Relaxed structures from a DFT study of an ordered monolayer of the carboxylic acid C19H38O2 (R-COOH → RCOO* + ½ H2, R = octadecyl) on bare NiAl(110)

They can include metastable forms, forms that only their symmetry keeps from distorting, and reference structures, such as a clean host or a free molecule. Many lattices were held, and may come from another functional. Learned potentials proposed many of the starting structures, and made any amorphous part.

A slab (8 Al, 19 C, 37 H, 8 Ni and 2 O atoms), relaxed in rev-vdW-DF2 with the first 8 atoms held:
74
Lattice="5.7149 0 0 0 4.0411 0 0 0 48" pbc="T T F"
Al 1.429 0 1
Al 4.286 0 1
Ni 0 2.021 1
Ni 2.857 2.021 1
Ni 0 0 3.021
Ni 2.857 0 3.021
Al 1.429 2.021 3.021
Al 4.286 2.021 3.021
Al 1.435 0.004 5.02
Al 4.276 0.004 5.011
Ni 2.86 2.024 5.049
Ni 5.711 2.026 5.095
Ni 2.868 0.013 6.91
Ni 5.699 0.009 6.856
Al 1.442 2.043 7.326
Al 4.268 2.041 7.379
O 1.139 1.952 9.2
O 4.596 1.93 9.264
C 0.029 1.817 9.821
H 1.829 0.211 11.133
C 0.079 1.466 11.288
H 5.039 0.674 11.45
H 2.179 1.866 11.605
C 1.465 1.039 11.769
H 5.422 2.34 11.859
H 3.284 3.478 13.075
C 1.479 0.616 13.238
H 0.79 3.803 13.389
H 3.553 1.1 13.611
C 2.875 0.233 13.73
H 1.081 1.436 13.869
H 4.747 2.67 15.012
C 2.909 3.8 15.183
H 2.247 2.921 15.3
H 4.972 0.291 15.568
C 4.314 3.448 15.673
H 2.481 0.546 15.836
H 0.485 1.841 16.941
C 4.352 2.955 17.12
H 3.699 2.068 17.224
H 0.696 3.5 17.51
C 0.045 2.61 17.608
H 3.915 3.729 17.782
H 1.934 0.998 18.874
H 5.149 1.218 19.149
C 0.084 2.108 19.051
H 2.142 2.658 19.442
C 1.492 1.766 19.54
H 5.357 2.877 19.717
H 3.38 0.153 20.809
C 1.53 1.265 20.983
H 0.88 0.375 21.082
H 3.588 1.813 21.375
C 2.938 0.923 21.473
H 1.089 2.034 21.648
H 4.821 3.347 22.753
C 2.973 0.424 22.917
H 2.321 3.576 23.017
H 5.032 0.969 23.311
C 4.379 0.081 23.412
H 2.531 1.195 23.58
H 0.532 2.5 24.71
C 4.407 3.631 24.86
H 3.751 2.745 24.959
H 0.753 0.124 25.256
C 0.093 3.282 25.362
H 3.966 0.366 25.516
H 1.969 1.654 26.657
C 0.119 2.8 26.813
H 5.164 1.926 26.916
C 1.522 2.434 27.297
H 2.194 3.307 27.269
H 5.408 3.585 27.466
H 1.511 2.051 28.33

A slab (8 Al, 19 C, 37 H, 8 Ni and 2 O atoms), relaxed in rev-vdW-DF2 with the first 8 atoms held:
74
Lattice="-2.8575 4.0411 0 -2.8575 -4.0411 0 0 0 48" pbc="T T F"
Ni -2.857 -2.02 1
Al -4.286 0 1
Al -1.429 0 1
Ni -2.857 2.021 1
Al -1.429 -2.021 3.021
Ni -2.857 0 3.021
Ni 0 0 3.021
Al -1.429 2.021 3.021
Al -4.284 0.004 5.014
Al -1.432 0.002 5.015
Ni -2.855 2.023 5.037
Ni -2.861 -2.02 5.134
Ni -2.859 0.038 6.896
Ni -2.856 4.021 6.885
Al -4.295 -1.998 7.392
Al -1.422 -1.997 7.359
O -1.722 -2.133 9.231
O -3.983 -2.137 9.272
C -2.84 -2.307 9.829
H -3.668 0.436 11.141
C -2.818 -2.827 11.243
H -0.484 0.237 11.198
C -4.278 1.043 11.834
H -3.461 -2.18 11.867
H -3.772 2.026 11.885
H -2.281 -0.372 13.129
H -4.804 -0.589 13.154
C -4.303 0.399 13.219
C -2.91 0.221 13.822
H -4.927 1.003 13.906
H -2.416 1.21 13.902
H -3.413 -1.44 15.114
H -0.896 -1.207 15.101
C -2.922 -0.45 15.196
C -1.529 -0.625 15.799
H -3.553 0.14 15.889
H -1.04 0.367 15.889
H -2.027 -2.298 17.075
H -2.368 1.98 17.061
C -1.538 -1.308 17.166
C -3 2.556 17.764
H -2.169 -0.726 17.865
H -2.513 3.547 17.861
H -3.492 0.872 19.03
H -0.977 1.112 19.018
C -3.006 1.863 19.126
C -1.61 1.686 19.723
H -3.982 -1.363 19.822
H -3.638 2.439 19.831
H -2.1 -0.001 20.985
H -5.3 0.241 20.982
C -1.616 0.991 21.084
C -3.078 -3.224 21.684
H -2.594 -2.232 21.781
H -2.25 1.564 21.787
H -0.713 -0.868 22.948
H -3.913 -0.62 22.958
C -0.231 0.125 23.046
C -4.554 -0.045 23.655
H -0.87 0.7 23.745
H -4.073 0.948 23.753
H -2.196 2.313 24.918
H -2.542 -1.485 24.955
C -4.573 -0.734 25.019
C -3.188 -0.902 25.641
H -5.219 -0.159 25.71
H -2.704 0.09 25.736
H -3.7 -2.572 26.91
C -3.216 -1.582 27.01
H -4.02 1.717 26.961
C -1.826 -1.746 27.626
H -3.861 -0.999 27.693
H -1.35 -0.766 27.794
H -1.869 -2.267 28.595

A slab (8 Al, 19 C, 37 H, 8 Ni and 2 O atoms), relaxed in rev-vdW-DF2 with the first 8 atoms held:
74
Lattice="5.7149 0 0 0 4.0411 0 0 0 48" pbc="T T F"
Al 1.429 0 1
Al 4.286 0 1
Ni 0 2.021 1
Ni 2.857 2.021 1
Ni 0 0 3.021
Ni 2.857 0 3.021
Al 1.429 2.021 3.021
Al 4.286 2.021 3.021
Al 1.436 4.038 5.021
Al 4.278 4.038 5.009
Ni 2.859 2.019 5.052
Ni 5.712 2.018 5.095
Ni 2.873 4.031 6.908
Ni 5.698 4.036 6.854
Al 1.444 2.002 7.323
Al 4.271 2.003 7.381
O 1.14 2.107 9.198
O 4.597 2.114 9.264
C 0.03 2.233 9.82
H 1.824 3.845 11.135
C 0.077 2.584 11.287
H 5.033 3.372 11.451
H 2.178 2.192 11.613
C 1.46 3.017 11.772
H 5.424 1.707 11.856
H 3.272 0.584 13.082
C 1.466 3.444 13.24
H 0.774 0.255 13.385
H 3.539 2.965 13.629
C 2.859 3.832 13.738
H 1.067 2.625 13.871
H 4.725 1.402 15.02
C 2.884 0.274 15.188
H 2.221 1.154 15.296
H 4.945 3.785 15.589
C 4.287 0.629 15.684
H 2.452 3.532 15.843
H 0.457 2.238 16.954
C 4.317 1.132 17.127
H 3.667 2.024 17.221
H 0.656 0.581 17.534
C 0.008 1.475 17.622
H 3.872 0.365 17.792
H 1.897 3.086 18.891
C 0.04 1.985 19.063
H 5.109 2.88 19.152
H 2.093 1.429 19.471
C 1.447 2.324 19.559
H 5.305 1.223 19.731
H 3.337 3.933 20.83
C 1.479 2.834 20.999
H 0.833 3.729 21.088
H 3.531 2.275 21.408
C 2.885 3.171 21.496
H 1.028 2.072 21.667
H 4.775 0.736 22.779
C 2.915 3.678 22.938
H 2.271 0.533 23.026
H 4.966 3.116 23.349
C 4.321 4.012 23.44
H 2.461 2.917 23.602
H 0.478 1.587 24.742
C 4.344 0.47 24.884
H 3.693 1.36 24.975
H 0.684 3.965 25.297
C 0.029 0.811 25.395
H 3.893 3.742 25.542
H 1.9 2.442 26.697
C 0.047 1.3 26.844
H 5.093 2.175 26.938
H 2.117 0.792 27.317
C 1.447 1.666 27.336
H 5.33 0.519 27.497
H 1.428 2.052 28.367

A slab (20 Al, 38 C, 74 H, 20 Ni and 4 O atoms), relaxed in rev-vdW-DF2 with the first 20 atoms held:
156
Lattice="2.8575 8.0821 0 -5.7149 4.0411 0 0 0 48" pbc="T T F"
Ni -2.857 2.021 1
Ni 0 2.021 1
Al -4.286 4.041 1
Al -1.429 4.041 1
Al 1.429 4.041 1
Ni -2.857 6.062 1
Ni 0 6.062 1
Al -1.429 8.082 1
Al 1.429 8.082 1
Ni -2.858 10.103 1
Ni 0 0 3.021
Al -1.429 2.021 3.021
Ni -2.857 4.041 3.021
Ni 0 4.041 3.021
Al -4.286 6.062 3.021
Al -1.429 6.062 3.021
Al 1.429 6.062 3.021
Ni -2.857 8.082 3.021
Ni 0 8.082 3.021
Al -1.429 10.103 3.021
Ni -0.003 2.018 5.023
Al -4.291 4.048 5.008
Al -1.434 4.044 5.036
Ni -2.85 6.069 5.025
Al -4.274 8.085 5.01
Al -1.437 8.085 5.021
Al 1.439 8.087 5.036
Ni -2.872 2.031 5.123
Ni 0.009 6.06 5.123
Ni -2.852 10.107 5.071
Ni -5.678 4.04 6.933
Ni 0.029 4.033 6.879
Ni -2.897 4.065 6.898
Ni -2.858 8.106 6.928
Ni -0.019 8.092 6.877
Al -4.281 6.08 7.191
Al -1.392 2.038 7.319
Al -1.47 6.078 7.358
Al 1.445 6.101 7.365
Al -1.433 10.107 7.45
O -1.643 2.044 9.192
O -1.174 5.83 9.229
O 1.078 5.989 9.224
O -1.035 9.963 9.325
C -0.034 5.711 9.798
C 0.132 9.928 9.85
H 0.9 3.269 10.569
H 1.55 7.894 10.858
H -3.631 8.545 11
C 0.03 5.152 11.193
H -0.429 1.255 11.332
C 1.114 4.07 11.302
C 0.276 9.582 11.311
H -0.966 4.765 11.457
C 1.533 8.739 11.571
H -0.643 9.061 11.629
H -2.544 2.448 11.886
H 0.258 5.98 11.892
H -3.535 5.679 12.113
H -3.01 10.455 12.434
H -2.417 6.974 12.552
C 1.211 3.483 12.705
C -3.377 6.5 12.841
H -4.828 3.711 12.924
H 0.249 3.01 12.985
C 1.628 8.203 12.998
C -2.916 11.274 13.174
H 0.684 7.689 13.272
H 1.37 4.299 13.439
H -1.13 0.96 13.715
H -2.253 4.094 13.71
H -1.811 8.853 14.016
H -1.163 5.412 14.159
C -3.264 5.931 14.254
C -2.124 4.93 14.429
H -4.221 5.449 14.533
H -0.719 10.162 14.487
C -2.819 10.684 14.581
C -1.681 9.677 14.746
H 1.935 6.156 14.843
H -3.128 6.764 14.973
H -0.999 2.542 15.31
H -2.691 11.504 15.316
H -0.569 7.264 15.606
H 0.077 3.865 15.769
C -2.029 4.368 15.846
C -0.883 3.376 16.032
H -2.986 3.878 16.112
H 0.513 8.581 16.073
C -1.589 9.093 16.156
C -0.447 8.092 16.332
H -2.55 8.607 16.417
H -1.91 5.204 16.563
H 0.225 0.978 16.904
H -1.465 9.919 16.885
H 0.677 5.694 17.2
C -0.795 2.807 17.447
H -4.406 6.337 17.364
C 0.348 1.809 17.628
H -1.754 2.318 17.706
H 1.75 7.017 17.671
C -0.355 7.518 17.745
C 0.792 6.523 17.927
H -1.314 7.028 18.008
H -0.676 3.638 18.17
H -4.254 3.451 18.501
H -0.236 8.348 18.47
H -3.803 8.164 18.802
C 0.437 1.238 19.042
H -3.173 4.771 18.961
C -4.133 4.283 19.224
H -0.522 0.748 19.301
C 0.881 5.95 19.34
H -2.73 9.488 19.269
C -3.688 8.996 19.526
H -0.079 5.46 19.601
H 0.555 2.068 19.766
H 0.997 6.78 20.065
H -0.16 9.967 20.106
H -2.575 6.596 20.417
H -1.941 3.21 20.562
C -4.045 3.714 20.639
C -2.9 2.72 20.826
H -1.499 7.922 20.869
C -3.602 8.428 20.942
H -2.147 11.305 20.897
C -2.457 7.433 21.133
H 1.152 3.899 21.202
H -3.93 4.546 21.361
H 1.104 8.422 21.723
H -3.486 9.261 21.663
H -1.335 5.045 22.029
H -0.698 1.682 22.174
C -2.809 2.157 22.244
C -1.65 1.18 22.439
H -0.261 6.372 22.48
H -0.904 9.735 22.501
C -2.365 6.876 22.554
C -1.219 5.882 22.745
H -3.324 6.388 22.821
H -2.707 2.992 22.963
H -2.246 7.713 23.269
H 2.426 6.903 23.351
H -0.058 3.492 23.648
H -5.129 4.23 23.85
C 1.304 8.705 23.859
C 2.488 7.757 24.048
H 0.999 4.83 24.148
H 0.362 8.183 24.109
C -1.126 5.324 24.165
C 0.031 4.341 24.346
H -2.082 4.83 24.424
H -1.473 1.464 24.573
H -1.017 6.162 24.879
H 2.529 7.352 25.071
H 0.064 3.934 25.369

A slab (20 Al, 38 C, 74 H, 20 Ni and 4 O atoms), relaxed in rev-vdW-DF2 with the first 20 atoms held:
156
Lattice="-8.5724 8.0821 0 -2.8575 -4.0411 0 0 0 48" pbc="T T F"
Ni -2.857 -2.02 1
Al -4.286 0 1
Al -1.429 0 1
Ni -8.572 2.021 1
Ni -5.715 2.021 1
Ni -2.858 2.021 1
Al -10.001 4.041 1
Al -7.144 4.041 1
Al -4.286 4.041 1
Ni -8.572 6.062 1
Al -4.286 -2.021 3.021
Al -1.429 -2.021 3.021
Ni -5.715 0 3.021
Ni -2.857 0 3.021
Ni 0 0 3.021
Al -7.144 2.021 3.021
Al -4.286 2.021 3.021
Ni -8.572 4.041 3.021
Ni -5.715 4.041 3.021
Al -7.144 6.062 3.021
Ni -2.864 -2.032 5.033
Al -4.272 -0.006 5.034
Al -1.424 -0.007 5.032
Ni -5.713 2.015 5.042
Al -10.013 4.039 5.035
Al -7.147 4.039 5.025
Al -4.291 4.036 5.017
Ni -8.569 6.067 5.029
Ni -8.575 2.024 5.143
Ni -2.849 2.013 5.143
Ni -5.72 0.003 6.885
Ni -2.835 -0.039 6.925
Ni -5.719 4.005 6.901
Ni -8.575 4.059 6.898
Ni -0.016 -0.006 6.953
Al -10 6.045 7.198
Al -4.3 1.984 7.334
Al -4.263 -2.035 7.423
Al -7.132 1.98 7.354
Al -7.173 6.035 7.379
O -4.034 2.111 9.203
O -7.423 2.212 9.221
O -6.822 6.289 9.244
O -4.635 -1.867 9.286
C -2.934 2.325 9.821
C -8.541 2.546 9.753
H -10.011 4.783 10.269
H -7.627 4.089 10.83
H -4.864 3.88 10.868
C -8.495 3.421 10.976
C -5.856 -1.179 11.227
C -9.768 4.234 11.199
H -5.153 -0.324 11.25
H -10.625 3.56 11.377
H -2.45 -1.387 11.622
C -4.393 3.296 11.679
H -5.037 2.409 11.822
H -2.56 2.108 11.908
H -8.249 2.798 11.856
H -8.731 5.855 12.177
C -9.619 5.218 12.355
C -2.275 -1.977 12.544
H -6.273 5.054 12.597
H -3.169 -2.621 12.664
H -6.567 0.987 12.764
C -7.201 0.098 12.955
H -3.698 0.358 13.14
H -9.413 4.667 13.295
C -5.716 4.606 13.442
H -1.314 -0.351 13.602
C -2.162 -1.047 13.75
H -3.835 3.58 13.764
H -6.317 3.731 13.758
C -3.438 -0.254 14.026
H -7.434 6.711 14.095
H -4.278 -0.964 14.155
H -7.807 2.395 14.293
H -1.907 -1.643 14.649
C -8.492 1.576 14.587
H -5.058 1.871 14.738
C -6.98 6.227 14.981
H -2.574 1.419 15.097
C -3.349 0.644 15.258
H -7.683 5.423 15.274
H -2.83 -3.635 15.541
H -8.022 1.102 15.47
C -4.678 1.309 15.613
H -5.432 0.522 15.81
H -8.967 3.963 15.849
H -2.998 0.046 16.122
C -9.727 3.204 16.117
H -6.378 3.368 16.334
C -11.042 3.913 16.442
H -3.87 3.051 16.608
H -8.964 7.202 16.672
C -4.594 2.24 16.82
H -3.998 -1.893 17.03
H -9.34 2.704 17.026
C -5.94 2.85 17.209
H -10.141 5.64 17.382
H -6.649 2.037 17.459
C -2.357 -3.185 17.607
H -4.178 1.687 17.684
C -3.663 -2.456 17.923
H -7.635 4.946 17.895
H -1.601 0.84 18.121
H -5.138 4.632 18.135
C -5.85 3.821 18.384
H -10.581 4.358 18.51
H -5.211 -0.214 18.562
C -7.194 4.436 18.773
H -2.773 -0.752 18.92
H -7.904 3.627 19.035
C -3.56 -1.505 19.116
H -5.415 3.302 19.259
C -4.874 -0.794 19.444
H -8.839 6.6 19.44
H -2.804 2.49 19.622
H -9.221 2.17 19.685
C -7.094 5.418 19.938
H -3.217 -2.069 20.006
H -6.433 1.428 20.132
C -8.426 6.063 20.316
H -3.999 0.892 20.485
H -9.162 5.27 20.554
C -4.782 0.129 20.66
H -6.672 4.899 20.821
H -1.452 0.181 21.029
C -6.1 0.826 21
H -6.888 0.063 21.153
H -10.426 3.764 21.267
H -4.439 -0.455 21.536
C -8.314 7.02 21.501
H -7.664 3.018 21.699
C -1.063 -0.401 21.888
H -1.82 -1.186 22.083
H -5.222 2.475 22.094
C -6.018 1.718 22.239
H -7.907 6.475 22.373
C -7.332 2.423 22.572
H -8.122 1.665 22.735
H -2.676 1.768 22.661
H -3.049 -2.755 22.92
C -0.953 0.506 23.113
H -5.698 1.109 23.107
H -8.95 4.596 23.289
C -2.278 1.164 23.493
H -6.466 4.097 23.627
H -3.039 0.405 23.741
C -7.245 3.331 23.8
H -0.57 -0.083 23.967
C -8.571 4.009 24.142
H -2.168 1.827 24.366
H -9.343 3.262 24.394
H -6.899 2.738 24.667
H -8.472 4.69 25.002

A slab (20 Al, 38 C, 74 H, 20 Ni and 4 O atoms), relaxed in rev-vdW-DF2 with the first 20 atoms held:
156
Lattice="-8.5724 8.0821 0 -2.8575 -4.0411 0 0 0 48" pbc="T T F"
Ni -2.857 -2.02 1
Al -4.286 0 1
Al -1.429 0 1
Ni -8.572 2.021 1
Ni -5.715 2.021 1
Ni -2.858 2.021 1
Al -10.001 4.041 1
Al -7.144 4.041 1
Al -4.286 4.041 1
Ni -8.572 6.062 1
Al -4.286 -2.021 3.021
Al -1.429 -2.021 3.021
Ni -5.715 0 3.021
Ni -2.857 0 3.021
Ni 0 0 3.021
Al -7.144 2.021 3.021
Al -4.286 2.021 3.021
Ni -8.572 4.041 3.021
Ni -5.715 4.041 3.021
Al -7.144 6.062 3.021
Al -4.215 0.028 4.98
Al -1.431 0.023 5.043
Ni -2.814 2.067 5.032
Al -10.033 4.025 5.016
Al -7.183 4.019 5.025
Ni -2.834 -2.001 5.052
Al -7.142 0.004 5.091
Ni -8.618 1.972 5.079
Ni -5.713 2.025 5.141
Ni -8.618 6.058 5.129
Ni -2.873 -4.008 6.936
Ni -5.477 0.056 6.867
Ni -8.664 4.006 6.903
Ni -5.862 4.005 6.949
Ni -2.822 0.034 6.998
Al -4.25 -2.003 7.222
Al -7.244 1.989 7.242
Al -4.192 2.097 7.211
Al -7.211 6.059 7.319
Al -1.463 -2.004 7.454
O -4.89 3.341 8.725
O -7.062 1.41 9.08
O -7.41 5.902 9.195
O -9.668 5.962 9.334
C -7.084 0.177 9.41
C -8.506 5.839 9.86
H -5.181 -0.216 10.113
H -3.637 1.651 10.172
C -6.208 -0.284 10.537
H -8.509 3.43 10.683
C -3.608 2.341 11.035
H -6.243 0.465 11.345
C -8.389 5.53 11.322
H -4.403 -2.138 11.494
H -4.606 2.287 11.51
C -8.631 4.024 11.608
H -7.371 5.798 11.631
H -2.826 -0.242 11.691
H -9.676 3.884 11.934
H -9.105 6.147 11.884
C -2.527 1.875 12.007
H -8.029 1.41 12.274
H -6.634 3.549 12.253
C -2.778 0.468 12.54
C -7.658 3.504 12.671
H -5.308 -1.46 12.857
H -0.725 0.008 13.028
H -3.773 0.431 13.028
C -7.944 2.082 13.149
H -2.141 -2.105 13.288
C -1.713 0.005 13.53
H -7.66 4.185 13.544
H -5.893 1.542 13.584
H -8.93 2.052 13.653
H -4.435 3.485 13.8
C -1.987 -1.38 14.111
C -6.873 1.548 14.102
H -1.628 0.737 14.355
H -8.485 6.215 14.476
C -7.164 0.149 14.644
H -2.944 -1.36 14.667
H -9.822 4.094 14.737
H -6.755 2.249 14.95
H -5.105 -0.384 15.041
C -9.447 6.204 15.028
H -5.277 4.198 15.179
H -3.638 1.566 15.313
C -6.073 -0.37 15.581
C -9.696 4.803 15.578
H -7.62 4.323 15.949
H -9.315 6.912 15.868
C -3.494 2.28 16.146
H -10.659 4.79 16.126
H -8.952 2.196 16.225
H -5.938 0.344 16.416
H -4.285 -2.286 16.517
C -8.582 4.311 16.499
H -4.455 2.293 16.699
H -2.809 -0.336 16.822
C -2.388 1.772 17.071
C -8.825 2.913 17.059
H -8.456 5.024 17.336
H -6.747 2.437 17.421
C -2.657 0.384 17.649
H -9.785 2.902 17.612
H -5.226 4.356 17.733
H -5.099 -1.549 17.898
H -0.583 -0.126 18.002
C -7.705 2.432 17.979
H -3.61 0.399 18.213
H -1.944 -2.229 18.309
C -1.539 -0.118 18.563
C -7.943 1.04 18.558
H -7.572 3.155 18.806
H -5.862 0.563 18.893
C -1.795 -1.51 19.137
H -6.038 5.079 19.125
H -4.334 2.488 19.256
H -1.392 0.6 19.392
C -6.81 0.568 19.467
H -8.29 6.069 19.483
H -2.747 -1.503 19.704
H -9.623 3.96 19.812
C -9.244 6.078 20.048
C -4.186 3.225 20.068
H -6.663 1.302 20.282
H -4.962 -1.301 20.392
H -5.134 3.233 20.642
C -9.493 4.689 20.634
H -3.445 0.643 20.816
H -9.096 6.801 20.873
C -3.046 2.765 20.976
H -7.414 4.23 21.014
H -10.452 4.692 21.188
H -8.743 2.1 21.329
C -3.28 1.396 21.612
C -8.375 4.22 21.565
H -5.742 -0.526 21.773
H -1.193 0.934 21.915
H -4.216 1.42 22.203
C -8.601 2.828 22.151
H -2.496 -1.201 22.353
H -8.257 4.95 22.388
C -2.127 0.943 22.508
H -6.514 2.374 22.467
H -9.547 2.821 22.728
H -4.954 4.26 22.841
C -7.455 2.36 23.049
C -2.351 -0.433 23.131
H -1.972 1.692 23.306
C -7.671 0.968 23.637
H -1.498 -0.743 23.755
H -3.251 -0.437 23.768
H -7.313 3.09 23.867
H -6.814 0.649 24.251
H -5.711 4.983 24.275
